First-principles data

(110) monoclinic Gd2Ge2O7 surface (space group C2/m), 16.6 Å thick film by HSEsol (remark: doubtful: it includes the strain energy of another functional's geometry) -> surface energy 0.98 J m⁻²
AuPS2, neutral missing P atom (v_P) in a sheet, 32-site supercell, all Δμ = 0 relative to the elemental phases by DFT-HSE06 (remark: doubtful: it includes the strain energy of another functional's geometry) -> E_form 1.08 eV
Ta3RuSe8 (space group Cm), I substituting for Se (site 2 of 4), 1 in 16 by HSEsol (remark: doubtful: a reported test of magnetic order or of stability may not show what is said of it) -> average DOS within approximately ±0.4 eV of the Fermi level 0.188 states/eV per atom
orthorhombic IrCo4Al5 (space group Cmmm) by DFT-PBEsol -> θD^el 566.3 K
Sr3MgIn (space group C2/c), Cd substituting for In, 1 in 6 by DFT-HSE06 -> average DOS within approximately ±0.4 eV of the Fermi level 0.624 states/eV per atom
cubic MgTiIrGa (space group F-43m) by HSEsol+SOC -> theoretical direct band gap 1.655 eV
orthorhombic Cu2GeS2Se (space group Imm2) by DFT-r2SCAN -> lattice parameter a 3.829 Å, b lattice parameter 11.26 Å, c lattice constant 5.379 Å, ρ 4.907 g/cc, average nearest-neighbour interatomic distance 2.280 Å, mean interatomic distance between germanium and its 4 nearest neighbouring atoms 2.344 Å
trigonal Ta5MoN6 (space group P31m), neutral H at an interstitial site (H_i), 36-site supercell, all Δμ = 0 relative to the elemental phases by r²SCAN+SOC (remark: doubtful: it includes the strain energy of another functional's geometry) -> E_form 1.07 eV
(110) monoclinic Ti4AlSb surface (space group C2/m), 3.4 Å thick film by MACE-MPA-0 (machine-learned potential) -> surface energy 1.74 J m⁻²
trigonal InAl2As2Sb (space group P3m1), substitutional S impurity at the As site (S_As) (site 3 of 4), substitution level 1/12 by BEEF-vdW (remark: doubtful: it includes the strain energy of another functional's geometry) -> energy of substitution 0.22 eV
body-centered cubic Nb, Cr on a lattice site (Cr_Nb), substitution level 1/32 by DFT-HSE06 -> energy of substitution 1.37 eV
Ta4WC5, (100) slab, ≈14-Å-thick layer, film plane {211} in the underlying cubic frame by mBEEF -> work function Φ 4.27 eV
trigonal Zr2Pt3Se10 (space group P-3m1), substitutional Sb impurity at the Se site (Sb_Se) (site 4 of 5), substitution level 1/30 by HSEsol -> average DOS within approximately ±0.4 eV of the Fermi level 0.129 states/eV per atom
(110) orthorhombic Mo2C surface (space group Pnnm), 10.4 Å thick film by DFT-PBEsol -> work function Φ 4.00 eV; vs measured: Mo2C (phase not stated): work function 4.74 eV
monoclinic CdZn2S2Se (space group Cm), substitutional Hg impurity at the Cd site (Hg_Cd) (next to 4 S), substitution level 1/6 by DFT-r2SCAN -> theoretical maximum gap around the Fermi energy 1.664 eV, theoretical highest occupied to lowest unoccupied eigenvalue gap 1.664 eV
tetragonal UBiTe (space group P4/nmm), neutral H at an interstitial site (H_i), periodic cell with 24 atoms by DFT-PBEsol -> largest displacement magnitude among host-lattice atoms 0.183 Å